Computed values

| Compound | Space group | System | Method | Remark | Result | experimental value |
|---|---|---|---|---|---|---|
| Al2InPSb2(11-20) slab | #156 | t_film = 8.5 Å | PET-MAD-S 1.6 (machine-learned potential) | - | surface energy per unit area 0.5 J m⁻² | - |
| Al3Au2Ba(110) slab | #12 | t_film = 8.4 Å | r2SCAN | - | mean nearest-neighbour distance 2.667 Å; film thickness t from the outermost nuclear positions 7.598 Å; shortest interatomic contact 2.470 Å | - |
| corundum-type V2O3 | R-3c | (11-20) surface, 9.5 Å film | vdW-DF-cx | - | computed E_gap 0.0 eV | bulk V2O3 (phase not stated): band gap = 0.6 eV (approximate, insulating phase below about 150 K) |
| CrFe2Mn5 | #139 | - | r2SCAN | doubtful: the cell may not be fully relaxed | DOS within ~0.4 eV of E_F 0.947 states/eV per atom | - |
| As5Ga5InSb | #6 | neutral gallium vacancy defect (VGa) (site 2 of 5), 24-atom host supercell, chemical potentials taken from the elemental phases | SCAN+rVV10 | doubtful: it includes the strain energy of another functional's geometry | defect formation enthalpy ΔH_f 3.2 eV | - |
| Ir4Rh(10-11) slab | #166 | t_film = 7.0 Å | HSE06 | - | workfunction 5.2 eV | - |
| RbLiTeCl6 | P312 | neutral Rb interstitial, 27-atom cell, from the pure elements | SevenNet-l3i5 (machine-learned potential) | - | defect formation enthalpy ΔH_f -2.8 eV | - |
| NbSbSi | #129 | - | r²SCAN+SOC | - | computed E_gap 0.0 eV | - |
| CrMn8Ti6V | #139 | - | LDA | doubtful: the average over energy may be far from the value at the Fermi level itself, and can even change the other way | DOS within ~0.4 eV of E_F 0.913 states/eV per atom | - |
| Sr4AuGa | P4/mmm | (110) surface, 10.9 Å film | vdW-DF-C09 | doubtful: it includes the strain energy of another functional's geometry | surface energy per unit area 0.8 J m⁻² | - |
| chalcopyrite Sb2SnZn | - | phosphorus atom occupying a tin lattice site (PSn), 1 out of 8 | r2SCAN | doubtful: the k-mesh, or the interpolation on it, may be too coarse | lattice parameter along the a axis 6.347 Å; unit-cell parameter c 12.41 Å | - |
| GeIr3Ni3Si5 | #25 | - | revTPSS | - | DOS within ~0.4 eV of E_F 0.311 states/eV per atom | - |
| As3La2Pd4Te | #21 | tin atom occupying an arsenic lattice site (SnAs) (5-fold site), 1 out of 9 | PBEsol | - | DOS within ~0.4 eV of E_F 0.451 states/eV per atom | - |
| La5SiTe4 | #87 | yttrium atom occupying a lanthanum lattice site (YLa) (next to 2 Si and 4 Te), 1 out of 20 | r²SCAN+SOC | - | DOS within ~0.4 eV of E_F 0.536 states/eV per atom | - |
| La3S8Y5 | #166 | neutral yttrium vacancy defect (VY) (site 2 of 3), cell size N_atoms = 32 | BEEF-vdW | - | DOS within ~0.4 eV of E_F 0.480 states/eV per atom | - |
| Mn3NaO6 | #12 | - | r2SCAN | doubtful: the run may have ended in a false, metastable or unconverged electronic or spin state | lattice parameter along the a axis 4.896 Å; b 8.474 Å; unit-cell parameter c 5.880 Å | - |